Calculations on an isolated neutral Pd–I atom pair (lowest electronic state found, head-on collision, vs. center-of-mass energy) with scalar-relativistic MP2 (remark: not checked against measurements) yield a distance of closest approach (at 1 eV) of 1.951 Å, a distance of closest approach (at 3 eV) of 1.855 Å, a distance of closest approach (at 10 eV) of 1.684 Å, a distance of closest approach (at 30 eV) of 1.479 Å and a distance of closest approach (at 100 eV) of 1.222 Å.

Calculations on an isolated pair of neutral Ti and Nb atoms (lowest electronic state found, head-on collision, by centre-of-mass energy) with scalar-relativistic PBE0 (remark: not checked against measurements) yield a distance of closest approach (at 1000 eV) of 0.576 Å and a distance of closest approach (at 3000 eV) of 0.3962 Å.

Calculations on an isolated neutral P–Kr atom pair (lowest electronic state found, head-on collision, vs. center-of-mass energy) with scalar-relativistic MP2 (remark: not checked against measurements) yield a distance of closest approach (at 1000 eV) of 0.518 Å and a distance of closest approach (at 3000 eV) of 0.3397 Å.

Calculations on an isolated neutral Ga–I atom pair (lowest electronic state found, head-on collision, vs. center-of-mass energy) with scalar-relativistic Hartree-Fock (remark: not checked against measurements) yield a distance of closest approach (at 1000 eV) of 0.654 Å and a distance of closest approach (at 3000 eV) of 0.4644 Å.

Calculations on an isolated neutral H–Rb atom pair (lowest electronic state found, head-on collision, vs. center-of-mass energy) with scalar-relativistic MP2 (remark: not checked against measurements) yield a distance of closest approach (at 3000 eV) of 0.0918 Å.

With scalar-relativistic PBE0, we obtain for an isolated pair of neutral Na and Cs atoms (lowest electronic state found, head-on collision, by centre-of-mass energy) (remark: not checked against measurements; the basis may hold a barely bound electron too tightly) a distance of closest approach (at 3000 eV) of 0.3509 Å.

Calculations on an isolated pair of neutral K and Sr atoms (lowest electronic state found, head-on collision, by centre-of-mass energy) with scalar-relativistic PBE0 (remark: not checked against measurements) yield a distance of closest approach (at 1000 eV) of 0.549 Å and a distance of closest approach (at 3000 eV) of 0.3766 Å.

With scalar-relativistic r2SCAN, we obtain for an isolated neutral S–Ti atom pair (lowest electronic state found, head-on collision, vs. center-of-mass energy) (remark: not checked against measurements; r2SCAN's free Ti atom has a configuration that isn't the lowest in CCSD(T)) a distance of closest approach (at 1 eV) of 1.572 Å, a distance of closest approach (at 3 eV) of 1.519 Å, a distance of closest approach (at 10 eV) of 1.390 Å, a distance of closest approach (at 30 eV) of 1.185 Å and a distance of closest approach (at 100 eV) of 0.925 Å.